Relaxed structures from a DFT study of Er on Cd's site in Mg3CdTe4 (P-43m)

They can include metastable forms and reference structures, such as a clean host or a free molecule. Learned potentials proposed many of the starting structures, and made any amorphous part.

A periodic cell (Cd5ErMg18Te24, charge +1), relaxed in r2SCAN+rVV10:
48
Lattice="6.4584 -6.4584 6.4584 6.4584 -6.4584 -6.4584 6.4584 12.9167 0" pbc="T T T"
Te 8.142 -4.771 -4.78
Te 11.292 -1.626 -4.808
Te 8.08 1.626 -4.804
Te 11.231 4.773 -4.786
Mg 9.737 -6.47 -3.183
Mg 6.442 -3.173 -3.184
Mg 9.689 0 -3.228
Mg 12.93 3.179 -3.188
Mg 9.639 6.47 -3.186
Te 4.837 -4.835 -1.649
Te 11.291 -4.807 -1.618
Te 8.108 -1.624 -1.619
Te 14.544 -1.631 -1.63
Te 4.823 1.629 -1.631
Te 11.268 1.626 -1.62
Te 8.083 4.807 -1.623
Te 14.537 4.835 -1.649
Er 12.914 -12.909 0.002
Cd 6.458 -6.458 0.009
Cd 12.926 -6.446 -0.005
Mg 3.275 -3.27 0.017
Mg 16.089 -3.28 -0.028
Mg 9.692 -3.223 0.011
Cd 6.479 0.019 -0.001
Cd 12.894 -0.015 0.002
Mg 9.68 3.223 0.009
Mg 3.28 3.278 -0.027
Mg 16.099 3.271 0.021
Cd 6.45 6.444 -0.008
Te 11.29 -8.096 1.619
Te 8.088 -4.823 1.632
Te 4.817 -1.615 1.618
Te 11.28 -1.639 1.646
Te 8.092 1.641 1.646
Te 14.553 1.619 1.622
Te 11.281 4.826 1.631
Te 8.081 8.101 1.615
Mg 9.724 -6.431 3.188
Mg 6.489 -3.175 3.185
Mg 12.907 -3.23 3.231
Mg 9.684 -0.001 3.222
Mg 6.461 3.228 3.23
Mg 12.876 3.177 3.187
Mg 9.638 6.428 3.185
Te 4.775 -4.772 4.766
Te 8.095 -1.629 4.828
Te 11.274 1.625 4.828
Te 14.588 4.774 4.773

A periodic cell (Cd5ErMg18Te24, charge -1), relaxed in r2SCAN+rVV10:
48
Lattice="6.4584 -6.4584 6.4584 6.4584 -6.4584 -6.4584 6.4584 12.9167 0" pbc="T T T"
Te 11.397 4.946 -4.97
Te 8.151 1.706 -4.837
Te 8.126 -4.787 -4.564
Mg 9.748 -0.033 -3.353
Mg 12.913 3.251 -3.321
Mg 9.734 6.476 -3.311
Mg 9.838 -6.549 -3.198
Mg 6.38 -3.063 -3.191
Mg 6.526 3.273 -3.234
Te 4.816 -4.808 -1.675
Te 11.35 -4.804 -1.656
Te 14.51 -1.663 -1.684
Te 8.131 -1.544 -1.659
Te 11.295 1.645 -1.718
Te 14.552 4.796 -1.687
Te 8.157 4.887 -1.666
Te 5.051 1.631 -1.592
Te 17.5 1.694 -1.632
Te 8.186 11.056 -1.615
Mg 2.786 2.799 -0.466
Cd 6.469 -6.456 -0.114
Mg 9.735 -3.179 -0.107
Cd 12.901 0.003 -0.06
Mg 9.721 3.245 -0.055
Mg 16.18 -3.176 -0.035
Cd 6.368 6.343 0.015
Mg 9.663 -9.529 0.121
Cd 12.83 -6.416 0.15
Mg 3.369 -3.287 0.143
Cd 6.478 -0.099 0.135
Te 8.121 -4.794 1.419
Te 4.665 4.667 1.464
Te 11.29 -1.619 1.629
Te 14.537 1.623 1.587
Te 8.142 1.684 1.604
Te 11.321 4.85 1.613
Te 8.043 8.038 1.583
Te 11.12 -7.897 1.811
Te 5.007 -1.807 1.808
Mg 6.4 3.264 3.105
Mg 9.701 0.057 3.215
Mg 12.91 3.182 3.192
Mg 9.616 6.423 3.177
Mg 9.267 -5.974 3.675
Mg 6.931 -3.661 3.677
Te 11.305 1.645 4.826
Te 8.06 -1.407 4.859
Er 6.768 -6.149 6.169

A periodic cell (Cd5ErMg18Te24, charge -3), relaxed in r2SCAN+rVV10 with forces of up to 0.15 eV/Å left:
48
Lattice="6.4584 -6.4584 6.4584 6.4584 -6.4584 -6.4584 6.4584 12.9167 0" pbc="T T T"
Te 11.419 4.828 -4.912
Te 8.137 1.739 -4.769
Te 8.42 -4.888 -4.47
Mg 5.997 -3.603 -3.785
Mg 9.978 6.741 -3.503
Mg 9.666 -0.097 -3.291
Mg 6.499 3.348 -3.201
Mg 13.002 3.254 -3.202
Mg 9.895 -6.714 -3.039
Te 7.958 -1.71 -1.829
Te 8.22 5.007 -1.786
Te 14.469 -1.674 -1.672
Te 11.258 1.615 -1.723
Te 11.341 -4.794 -1.584
Te 4.836 -4.805 -1.507
Te 5.011 1.742 -1.534
Te 14.718 4.586 -1.478
Te 8.032 11.275 -1.442
Mg 2.672 2.801 -0.441
Cd 6.587 -6.548 -0.135
Mg 9.597 -3.163 -0.148
Mg 9.658 3.276 -0.144
Cd 6.381 6.348 -0.071
Er 12.935 -12.301 0.022
Mg 16.158 -3.186 -0.008
Cd 6.486 -0.161 -0.007
Cd 12.844 0.005 -0.021
Mg 3.31 -3.178 0.144
Cd 12.795 -6.383 0.25
Mg 10.318 -10.086 0.523
Te 8.079 -4.78 1.486
Te 8.085 1.699 1.525
Te 4.681 4.732 1.464
Te 11.308 4.774 1.547
Te 7.986 8.057 1.534
Te 11.193 -1.625 1.627
Te 14.439 1.653 1.619
Te 5.053 -1.784 1.787
Te 11.029 -7.725 1.934
Mg 9.537 6.318 3.02
Mg 6.347 3.238 3.106
Mg 9.651 0.131 3.187
Mg 12.954 3.302 3.271
Mg 9.327 -6.003 3.667
Mg 6.959 -3.679 3.795
Te 10.985 8.055 4.519
Te 11.279 1.693 4.796
Te 8.036 -1.305 4.889

A periodic cell (Cd5ErMg18Te24, charge -3, atomic moments summing to 0.8 μB), relaxed in r2SCAN+rVV10 with forces of up to 0.11 eV/Å left:
48
Lattice="6.4584 -6.4584 6.4584 6.4584 -6.4584 -6.4584 6.4584 12.9167 0" pbc="T T T"
Te 11.431 4.909 -4.9
Te 8.161 1.748 -4.782
Te 8.413 -4.938 -4.437
Mg 6.248 -3.365 -3.645
Mg 9.684 -0.067 -3.285
Mg 9.81 6.508 -3.319
Mg 13.009 3.267 -3.248
Mg 9.911 -6.751 -3.031
Te 7.977 -1.683 -1.801
Te 14.465 -1.716 -1.673
Te 11.301 1.618 -1.723
Te 8.122 4.928 -1.699
Te 4.851 -4.809 -1.637
Te 11.345 -4.826 -1.573
Te 4.964 1.748 -1.527
Te 14.706 4.584 -1.46
Te 8.025 11.214 -1.443
Mg 2.565 2.824 -0.409
Er 13.001 -12.232 -0.069
Cd 6.585 -6.481 -0.148
Mg 9.615 -3.189 -0.138
Mg 9.689 3.243 -0.127
Mg 16.209 -3.153 0.005
Cd 6.419 -0.143 -0.005
Cd 12.919 0.021 -0.021
Cd 6.297 6.369 -0.027
Mg 3.32 -3.238 0.092
Cd 12.848 -6.419 0.233
Mg 10.229 -9.899 0.322
Te 8.076 -4.767 1.504
Te 8.069 1.694 1.507
Te 4.637 4.708 1.488
Te 11.344 4.774 1.522
Te 7.999 8.025 1.527
Te 11.225 -1.605 1.593
Te 14.567 1.623 1.619
Te 5.039 -1.83 1.766
Te 11.059 -7.756 1.917
Mg 9.525 6.258 3.017
Mg 9.676 0.156 3.148
Mg 6.33 3.212 3.109
Mg 12.916 -3.161 3.231
Mg 13.005 3.268 3.226
Mg 9.171 -5.931 3.805
Mg 6.915 -3.64 3.858
Te 10.945 8.027 4.497
Te 8.079 -1.27 4.84
Te 11.291 1.711 4.77

A periodic cell (Cd5ErMg18Te24, charge -2, atomic moments summing to 0.5 μB), relaxed in r2SCAN+rVV10:
48
Lattice="6.4584 -6.4584 6.4584 6.4584 -6.4584 -6.4584 6.4584 12.9167 0" pbc="T T T"
Te 11.417 4.979 -4.985
Te 8.174 1.713 -4.852
Te 8.126 -4.745 -4.521
Mg 9.749 -0.027 -3.348
Mg 6.557 3.296 -3.255
Mg 12.905 3.278 -3.337
Mg 9.76 6.496 -3.321
Mg 9.814 -6.524 -3.219
Mg 6.381 -3.061 -3.175
Te 14.507 -1.694 -1.698
Te 11.299 1.659 -1.724
Te 17.47 1.66 -1.664
Te 14.561 4.793 -1.683
Te 8.171 4.915 -1.673
Te 8.159 10.997 -1.685
Te 4.823 -4.809 -1.642
Te 11.345 -4.816 -1.643
Te 8.13 -1.526 -1.644
Te 5.093 1.691 -1.615
Mg 2.717 2.69 -0.491
Cd 6.497 -6.456 -0.087
Mg 9.707 -3.2 -0.097
Cd 12.9 -0.018 -0.081
Mg 9.724 3.256 -0.064
Mg 16.207 -3.152 -0.029
Cd 6.37 6.349 0.022
Mg 9.692 -9.564 0.093
Mg 3.339 -3.248 0.112
Cd 6.446 -0.071 0.129
Cd 12.842 -6.44 0.151
Te 8.131 -4.807 1.48
Te 4.674 4.677 1.478
Te 11.28 -1.623 1.62
Te 14.533 1.606 1.568
Te 8.149 1.697 1.598
Te 11.314 4.843 1.613
Te 8.038 8.054 1.574
Te 11.128 -7.922 1.801
Te 4.982 -1.784 1.794
Mg 6.387 3.245 3.106
Mg 9.689 0.052 3.21
Mg 12.89 3.14 3.179
Mg 9.598 6.421 3.172
Mg 9.248 -5.969 3.812
Mg 6.911 -3.674 3.754
Te 11.286 1.627 4.829
Te 8.095 -1.405 4.872
Er 6.85 -6.117 6.142

A periodic cell (Cd5ErMg18Te24, atomic moments summing to 0.4 μB), relaxed in r2SCAN+rVV10:
48
Lattice="6.4584 -6.4584 6.4584 6.4584 -6.4584 -6.4584 6.4584 12.9167 0" pbc="T T T"
Te 11.411 4.964 -4.988
Te 8.131 1.683 -4.821
Te 8.165 -4.759 -4.603
Mg 9.724 -0.003 -3.288
Mg 12.891 3.262 -3.305
Mg 9.726 6.446 -3.295
Mg 9.799 -6.526 -3.158
Mg 6.405 -3.114 -3.159
Mg 6.483 3.248 -3.227
Te 11.292 1.656 -1.686
Te 17.521 1.714 -1.685
Te 8.139 4.846 -1.665
Te 14.533 4.804 -1.671
Te 11.28 8.082 -1.664
Te 8.182 11.072 -1.669
Te 11.33 -4.807 -1.624
Te 14.523 -1.662 -1.646
Te 8.128 -1.577 -1.636
Te 4.907 1.63 -1.605
Cd 6.472 -6.454 -0.055
Mg 3.108 3.116 -0.121
Mg 9.707 -3.209 -0.039
Mg 16.174 -3.184 -0.003
Cd 12.894 -0.002 -0.04
Mg 9.709 3.237 -0.028
Cd 6.426 6.407 -0.032
Mg 9.624 -9.583 0.088
Cd 12.906 -6.424 0.073
Mg 3.331 -3.306 0.096
Cd 6.489 -0.022 0.061
Te 4.763 4.759 1.547
Te 8.105 -4.819 1.553
Te 11.283 -1.628 1.635
Te 14.54 1.607 1.61
Te 8.119 1.671 1.628
Te 11.3 4.842 1.619
Te 8.043 8.07 1.6
Te 11.212 -7.988 1.717
Te 4.928 -1.709 1.713
Mg 9.681 0.018 3.219
Mg 6.431 3.244 3.175
Mg 12.872 3.158 3.181
Mg 9.597 6.409 3.171
Mg 9.56 -6.314 3.374
Mg 6.602 -3.37 3.375
Te 8.074 -1.551 4.846
Te 11.264 1.633 4.829
Er 6.742 -6.167 6.183

A periodic cell (Cd5ErMg18Te24, atomic moments summing to 0.4 μB), relaxed in r2SCAN+rVV10 with forces of up to 0.11 eV/Å left:
48
Lattice="6.4584 -6.4584 6.4584 6.4584 -6.4584 -6.4584 6.4584 12.9167 0" pbc="T T T"
Te 8.197 -4.767 -4.753
Te 11.308 -1.588 -4.846
Te 8.04 1.635 -4.807
Te 11.234 4.626 -4.732
Mg 9.794 6.622 -3.387
Mg 6.414 -3.234 -3.275
Mg 9.678 0.009 -3.252
Mg 6.48 3.299 -3.216
Mg 9.709 -6.516 -3.147
Mg 13.024 3.184 -3.116
Te 11.29 -4.788 -1.658
Te 8.079 -1.627 -1.674
Te 4.816 1.695 -1.657
Te 8.165 4.929 -1.729
Te 4.828 -4.78 -1.6
Te 14.542 -1.586 -1.623
Te 11.26 1.628 -1.645
Te 8.22 -8.193 -1.513
Cd 6.49 -6.489 -0.058
Cd 6.468 0.049 -0.063
Mg 9.659 3.27 -0.07
Cd 6.464 6.465 -0.087
Cd 12.867 -6.439 0.004
Mg 16.063 -3.286 -0.025
Mg 3.184 -3.152 -0.042
Mg 9.678 -3.206 -0.038
Cd 12.847 0.006 0.025
Mg 3.262 3.298 -0.021
Er 19.004 0.294 0.224
Mg 16.339 3 0.201
Te 8.103 -4.82 1.579
Te 4.801 -1.555 1.567
Te 11.239 -1.642 1.648
Te 8.083 1.682 1.593
Te 11.268 4.828 1.578
Te 8.049 8.138 1.557
Te 11.247 -8.016 1.689
Te 14.409 1.681 1.68
Mg 6.506 -3.133 3.074
Mg 9.595 6.429 3.078
Mg 9.649 0.032 3.198
Mg 6.468 3.266 3.212
Mg 9.622 -6.411 3.277
Mg 12.868 3.336 3.29
Te 4.735 -4.721 4.518
Te 8.061 -1.609 4.816
Te 11.239 1.655 4.8
Te 7.933 -7.907 4.953

A periodic cell (Cd5ErMg18Te24, atomic moments summing to 0.4 μB), relaxed in r2SCAN+rVV10 with forces of up to 0.16 eV/Å left:
48
Lattice="6.4584 -6.4584 6.4584 6.4584 -6.4584 -6.4584 6.4584 12.9167 0" pbc="T T T"
Te 11.297 -1.607 -4.808
Te 8.058 1.599 -4.831
Te 11.082 4.784 -4.754
Te 8.154 -4.616 -4.734
Mg 9.592 -6.561 -3.327
Mg 12.998 3.333 -3.341
Mg 12.888 -3.26 -3.229
Mg 9.712 0.039 -3.219
Mg 9.619 6.523 -3.151
Mg 6.385 -3.156 -3.131
Te 11.229 -4.883 -1.695
Te 14.526 -1.655 -1.658
Te 11.345 1.69 -1.69
Te 8.113 -1.596 -1.626
Te 4.822 1.608 -1.626
Te 8.059 4.813 -1.635
Te 14.549 4.819 -1.58
Te 11.224 8.145 -1.56
Cd 12.897 -6.454 -0.053
Mg 16.064 -3.277 -0.028
Mg 9.701 -3.244 -0.041
Cd 6.494 0.014 0.022
Cd 12.881 -0.018 -0.047
Mg 9.705 3.222 -0.046
Mg 16.161 3.166 -0.026
Mg 3.291 3.318 -0.043
Cd 6.469 6.458 0.007
Cd 12.893 6.478 0.001
Mg 3.109 -3.11 0.099
Er 0.297 -0.27 0.276
Te 11.295 -8.119 1.576
Te 8.08 -4.789 1.609
Te 4.89 -1.65 1.646
Te 11.279 -1.651 1.616
Te 14.53 1.596 1.591
Te 8.113 1.661 1.626
Te 11.252 4.835 1.614
Te 8.115 8.043 1.656
Mg 9.748 -6.409 3.1
Mg 12.863 3.175 3.127
Mg 12.905 -3.242 3.218
Mg 9.699 0.006 3.204
Mg 6.441 -3.278 3.277
Mg 9.712 6.453 3.274
Te 8.162 -8.143 4.603
Te 8.097 -1.621 4.793
Te 11.286 1.636 4.832
Te 11.383 7.959 4.933

A periodic cell (Cd5ErMg18Te24, atomic moments summing to 0.4 μB), relaxed in r2SCAN+rVV10 with forces of up to 0.15 eV/Å left:
48
Lattice="6.4584 -6.4584 6.4584 6.4584 -6.4584 -6.4584 6.4584 12.9167 0" pbc="T T T"
Te 11.298 -1.602 -4.8
Te 11.088 4.776 -4.754
Te 8.126 -4.602 -4.746
Mg 9.541 -6.581 -3.36
Mg 13.024 3.347 -3.331
Mg 12.873 -3.269 -3.226
Mg 9.712 0.05 -3.217
Mg 6.376 -3.152 -3.123
Mg 9.639 6.541 -3.134
Te 11.204 -4.9 -1.718
Te 14.51 -1.659 -1.655
Te 11.344 1.697 -1.69
Te 8.123 -1.591 -1.632
Te 4.831 1.627 -1.618
Te 8.07 4.812 -1.634
Te 4.754 -4.744 -1.527
Te 14.547 4.819 -1.549
Cd 12.879 -6.453 -0.073
Mg 9.702 -3.251 -0.052
Cd 6.431 -6.429 0.011
Mg 16.05 -3.29 -0.033
Cd 6.516 0.021 0.018
Cd 12.869 -0.016 -0.041
Mg 9.711 3.227 -0.042
Mg 16.169 3.164 0.002
Mg 3.288 3.32 -0.031
Cd 6.473 6.445 0.006
Mg 3.09 -3.056 0.132
Er 0.292 -0.271 0.264
Te 11.297 -8.103 1.591
Te 14.499 -4.869 1.624
Te 8.09 -4.788 1.611
Te 11.266 -1.651 1.613
Te 14.528 1.587 1.607
Te 8.123 1.675 1.635
Te 11.244 4.84 1.618
Te 4.908 -1.627 1.656
Te 8.111 8.042 1.652
Mg 9.749 -6.4 3.12
Mg 12.857 3.183 3.132
Mg 12.907 -3.231 3.214
Mg 9.692 0.006 3.206
Mg 6.454 -3.273 3.274
Mg 9.706 6.452 3.279
Te 8.148 -8.137 4.605
Te 8.103 -1.621 4.8
Te 11.286 1.63 4.832
Te 11.403 7.955 4.95

A periodic cell (Cd11ErMg36Te48, charge +1), relaxed in r2SCAN+rVV10:
96
Lattice="6.4584 12.9167 6.4584 6.4584 6.4584 -12.9167 -6.4584 12.9167 -6.4584" pbc="T T T"
Mg 0.026 16.092 -16.095
Te 1.627 17.747 -14.549
Mg 3.174 9.741 -12.896
Cd 0.006 12.925 -12.915
Mg 3.234 16.144 -12.912
Cd 0.004 19.381 -12.897
Mg 3.229 22.604 -12.907
Te 4.829 11.284 -11.293
Te 1.636 14.552 -11.284
Te -1.636 17.74 -11.285
Te 4.822 17.743 -11.284
Te 1.637 21.013 -11.278
Te 4.821 24.2 -11.284
Mg 0.008 9.692 -9.692
Mg -3.176 12.943 -9.746
Mg 3.227 12.922 -9.686
Mg 6.448 16.14 -9.698
Mg 0.007 16.153 -9.695
Mg 3.225 19.372 -9.691
Mg 6.443 22.602 -9.696
Mg 3.223 25.819 -9.69
Mg 3.175 6.483 -9.637
Mg 6.432 9.745 -9.633
Te 4.828 8.087 -8.093
Te 1.638 11.28 -8.101
Te 8.107 11.298 -8.079
Te -1.63 14.546 -8.094
Te 4.821 14.554 -8.098
Te 1.636 17.738 -8.096
Te 8.083 17.745 -8.093
Te 4.82 21.008 -8.103
Te 1.633 24.193 -8.099
Te 8.077 24.208 -8.115
Te 4.805 27.455 -8.088
Mg 3.232 3.233 -6.456
Cd 0.007 6.469 -6.459
Mg 3.227 9.694 -6.456
Cd 0.025 12.922 -6.46
Cd 6.441 12.919 -6.459
Mg 3.228 16.146 -6.463
Mg 9.626 16.089 -6.49
Mg -3.17 16.204 -6.489
Cd 0.005 19.378 -6.48
Cd 6.434 19.375 -6.465
Mg 3.228 22.599 -6.477
Mg -3.174 9.635 -6.438
Te 1.638 8.094 -4.827
Te -1.629 11.289 -4.836
Te 4.825 11.279 -4.828
Te 8.08 14.538 -4.811
Te -4.777 14.599 -4.782
Te 1.642 14.555 -4.824
Te 4.824 17.737 -4.831
Te 11.236 17.694 -4.786
Te -1.616 17.757 -4.814
Te 1.65 20.997 -4.839
Te 8.09 21 -4.837
Te 4.833 24.184 -4.844
Mg 0.026 3.283 -3.291
Mg -0.029 22.55 -3.293
Mg -3.227 6.463 -3.232
Mg 3.236 6.465 -3.236
Mg 0.007 9.685 -3.23
Mg 6.456 9.687 -3.235
Mg -3.172 12.89 -3.175
Mg 3.23 12.913 -3.237
Mg 0.013 16.146 -3.233
Mg 6.442 16.141 -3.234
Mg 3.231 19.361 -3.239
Te 4.835 20.999 -1.659
Te 1.676 24.155 -1.683
Te 1.627 4.828 -1.634
Te -1.642 8.1 -1.645
Te 4.823 8.097 -1.64
Te 1.635 11.284 -1.641
Te 4.817 14.549 -1.643
Te -1.623 14.57 -1.627
Te 1.636 17.742 -1.641
Te 8.077 17.725 -1.629
Te -1.63 21.01 -1.634
Cd -0.001 6.482 -0.005
Mg 3.222 9.682 -0.013
Cd -0.001 12.906 -0.004
Cd 6.456 12.915 -0.031
Mg 3.225 16.144 -0.018
Cd -0.003 19.355 -0.005
Te 1.639 8.097 1.635
Te 4.829 11.287 1.62
Te 8.085 14.542 1.624
Te 1.623 14.567 1.619
Te 4.808 17.753 1.612
Te 1.627 21.008 1.623
Mg 3.226 6.462 3.222
Mg 3.172 12.886 3.168
Te 4.779 14.594 4.773
Er 6.457 12.916 6.451

A periodic cell (Cd11ErMg36Te48, charge -1), relaxed in r2SCAN+rVV10:
96
Lattice="6.4584 12.9167 6.4584 6.4584 6.4584 -12.9167 -6.4584 12.9167 -6.4584" pbc="T T T"
Te 1.651 21.043 -17.437
Mg 3.296 19.324 -16.002
Te 4.79 14.568 -14.523
Te 1.607 17.717 -14.5
Te 4.852 21.031 -14.482
Te 4.772 27.403 -14.513
Mg -3.185 16.187 -12.956
Mg 3.216 16.142 -12.87
Cd -0.016 19.365 -12.869
Cd 6.461 19.385 -12.852
Mg 3.217 22.599 -12.867
Cd 6.457 25.806 -12.876
Mg 3.093 9.78 -12.8
Cd 6.423 13.011 -12.828
Te 1.634 14.542 -11.26
Te 4.811 11.309 -11.222
Te 8.098 14.58 -11.18
Te -1.635 17.742 -11.228
Te 4.807 17.751 -11.225
Te 1.629 21 -11.243
Te 8.076 21.04 -11.239
Te 4.806 24.189 -11.229
Te 8.118 27.379 -11.201
Mg 0.078 16.193 -9.662
Mg 9.583 19.322 -9.679
Mg 6.468 29.073 -9.721
Mg -0.118 9.76 -9.64
Mg 3.196 12.93 -9.624
Mg 6.425 16.151 -9.614
Mg 3.241 19.414 -9.611
Mg 0.013 22.605 -9.64
Mg 6.45 22.616 -9.61
Mg 3.226 25.833 -9.623
Mg 6.394 9.764 -9.535
Mg -3.677 13.36 -9.197
Te 1.634 11.259 -8.051
Te -1.435 14.565 -8.051
Te 4.858 27.488 -8.1
Te 4.79 8.077 -8.038
Te 8.088 11.32 -8.005
Te 4.797 14.552 -8.026
Te 8.046 17.731 -8.006
Te 1.657 17.783 -8.027
Te 4.802 21.061 -7.997
Te 11.006 21.056 -8.042
Te 1.652 24.172 -8.045
Te 8.009 24.267 -8.007
Mg -3.682 15.695 -6.866
Er -6.174 13.202 -6.703
Mg 3.215 9.685 -6.408
Cd 0.065 12.902 -6.371
Cd 6.463 12.961 -6.376
Mg 3.208 16.155 -6.396
Mg 9.722 16.165 -6.41
Cd 6.427 19.405 -6.377
Mg -3.152 9.55 -6.35
Cd -0.104 19.265 -6.342
Mg 3.25 22.673 -6.298
Cd 6.307 25.809 -6.302
Te -1.812 17.559 -4.926
Te 11.4 17.844 -4.914
Te 1.627 8.097 -4.791
Te -1.623 11.274 -4.77
Te 4.825 11.286 -4.774
Te 8.117 14.583 -4.757
Te 4.815 17.733 -4.756
Te 1.618 20.939 -4.812
Te 1.646 14.568 -4.727
Te 8.028 21.048 -4.722
Te 4.631 24.354 -4.583
Mg -3.202 19.276 -3.262
Mg 9.713 19.373 -3.26
Mg 3.267 6.524 -3.192
Mg 0.016 9.671 -3.168
Mg 3.23 12.913 -3.163
Mg 6.461 16.149 -3.157
Mg -0.069 16.208 -3.245
Mg 3.209 19.363 -3.151
Mg -0.053 22.475 -3.232
Mg 0.448 2.778 -2.735
Te 1.628 5.027 -1.573
Te 4.86 8.114 -1.561
Te 1.633 11.277 -1.567
Te 4.797 14.565 -1.582
Te 1.632 17.697 -1.574
Te 8.115 17.78 -1.633
Te 4.878 20.922 -1.558
Te 1.665 23.923 -1.601
Cd 6.434 12.891 -0.004
Mg 3.23 9.676 0.059
Mg 3.299 16.203 0.128
Cd 6.431 19.241 0.154
Te 8.116 14.572 1.475
Te 4.824 11.281 1.699
Te 4.98 17.555 1.866
Mg 3.298 19.256 3.268

A periodic cell (Cd11ErMg36Te48, atomic moments summing to 0.4 μB), relaxed in r2SCAN+rVV10:
96
Lattice="6.4584 12.9167 6.4584 6.4584 6.4584 -12.9167 -6.4584 12.9167 -6.4584" pbc="T T T"
Te 1.69 21.071 -17.495
Mg 3.263 12.86 -16.11
Mg 3.301 19.322 -16.023
Te 4.805 14.555 -14.521
Te 1.618 17.719 -14.516
Te 4.855 21.027 -14.501
Te 4.802 27.437 -14.528
Cd -0.079 12.943 -12.857
Cd 6.444 12.959 -12.861
Mg 3.218 16.138 -12.879
Mg -3.213 16.166 -12.924
Cd 0 19.379 -12.888
Cd 6.467 19.365 -12.883
Mg 3.23 22.604 -12.88
Cd 6.469 25.823 -12.896
Mg 3.11 9.777 -12.818
Te 1.623 14.551 -11.256
Te -1.635 17.74 -11.251
Te 4.819 17.74 -11.255
Te 1.637 21.006 -11.256
Te 8.078 21.033 -11.271
Te 4.824 24.202 -11.255
Te 4.813 11.304 -11.235
Te 8.101 14.568 -11.232
Te 8.102 27.423 -11.225
Mg 3.266 6.457 -9.721
Mg 6.44 16.141 -9.652
Mg 0.013 16.157 -9.661
Mg 9.597 19.33 -9.717
Mg 3.234 19.383 -9.652
Mg 0.009 22.606 -9.663
Mg 3.234 25.845 -9.665
Mg 6.456 29.095 -9.722
Mg -0.057 9.723 -9.646
Mg 6.407 9.763 -9.559
Mg 3.197 12.937 -9.633
Mg 6.451 22.613 -9.648
Mg -3.36 13.032 -9.531
Te 4.8 8.084 -8.056
Te 1.629 11.272 -8.055
Te 4.811 14.558 -8.052
Te 1.645 17.743 -8.07
Te 8.067 17.731 -8.051
Te 4.81 21.032 -8.056
Te 11.044 21.091 -8.103
Te 1.647 24.197 -8.078
Te 4.83 27.507 -8.111
Te 8.099 11.318 -8.026
Te -1.572 14.545 -8.05
Te 8.034 24.247 -8.046
Er -6.184 13.198 -6.721
Mg -3.346 16.032 -6.533
Cd 0.021 6.392 -6.397
Mg -3.146 9.572 -6.361
Mg 3.222 9.688 -6.418
Cd 0.034 12.915 -6.4
Cd 6.464 12.96 -6.403
Mg 3.224 16.158 -6.419
Mg 9.728 16.18 -6.438
Cd -0.035 19.325 -6.429
Cd 6.447 19.398 -6.43
Mg 3.235 22.637 -6.396
Te -1.697 17.674 -4.856
Te 11.414 17.867 -4.945
Te 1.641 8.084 -4.794
Te -1.612 11.271 -4.777
Te 4.833 11.289 -4.799
Te 1.65 14.558 -4.771
Te 8.127 14.591 -4.798
Te 4.83 17.747 -4.794
Te 1.64 20.964 -4.831
Te 8.052 21.026 -4.758
Te 4.746 24.271 -4.725
Mg -0.033 22.502 -3.261
Mg 3.244 6.468 -3.199
Mg 0.027 9.658 -3.175
Mg 3.239 12.914 -3.194
Mg -0.017 16.167 -3.226
Mg 6.473 16.158 -3.203
Mg -3.222 19.336 -3.235
Mg 3.228 19.366 -3.191
Mg 0.119 3.092 -3.067
Te 1.622 4.893 -1.587
Te 4.838 8.098 -1.607
Te 1.651 11.276 -1.595
Te 4.823 14.567 -1.619
Te 1.639 17.723 -1.605
Te 8.13 17.758 -1.648
Te 4.86 20.953 -1.592
Te 1.713 23.968 -1.649
Mg 3.244 9.678 0.034
Cd 6.457 12.917 -0.012
Mg 3.267 16.168 0.052
Te 8.101 14.558 1.588
Te 4.842 11.291 1.667
Te 4.902 17.665 1.734

A periodic cell (Cd5ErMg18Te24, charge +1), relaxed in HSE06:
48
Lattice="6.4584 -6.4584 6.4584 6.4584 -6.4584 -6.4584 6.4584 12.9167 0" pbc="T T T"
Te 8.142 -4.771 -4.78
Te 11.292 -1.626 -4.808
Te 8.08 1.626 -4.804
Te 11.231 4.773 -4.786
Mg 9.737 -6.47 -3.183
Mg 6.442 -3.173 -3.184
Mg 9.689 0 -3.228
Mg 12.93 3.179 -3.188
Mg 9.639 6.47 -3.186
Te 4.837 -4.835 -1.649
Te 11.291 -4.807 -1.618
Te 8.108 -1.624 -1.619
Te 14.544 -1.631 -1.63
Te 4.823 1.629 -1.631
Te 11.268 1.626 -1.62
Te 8.083 4.807 -1.623
Te 14.537 4.835 -1.649
Er 12.914 -12.909 0.002
Cd 6.458 -6.458 0.009
Cd 12.926 -6.446 -0.005
Mg 3.275 -3.27 0.017
Mg 16.089 -3.28 -0.028
Mg 9.692 -3.223 0.011
Cd 6.479 0.019 -0.001
Cd 12.894 -0.015 0.002
Mg 9.68 3.223 0.009
Mg 3.28 3.278 -0.027
Mg 16.099 3.271 0.021
Cd 6.45 6.444 -0.008
Te 11.29 -8.096 1.619
Te 8.088 -4.823 1.632
Te 4.817 -1.615 1.618
Te 11.28 -1.639 1.646
Te 8.092 1.641 1.646
Te 14.553 1.619 1.622
Te 11.281 4.826 1.631
Te 8.081 8.101 1.615
Mg 9.724 -6.431 3.188
Mg 6.489 -3.175 3.185
Mg 12.907 -3.23 3.231
Mg 9.684 -0.001 3.222
Mg 6.461 3.228 3.23
Mg 12.876 3.177 3.187
Mg 9.638 6.428 3.185
Te 4.775 -4.772 4.766
Te 8.095 -1.629 4.828
Te 11.274 1.625 4.828
Te 14.588 4.774 4.773
